First-principles data

NaLiH4N2 (Fdd2)
functional: revPBE+D3(BJ)
volume: 8.6 Å³ per atom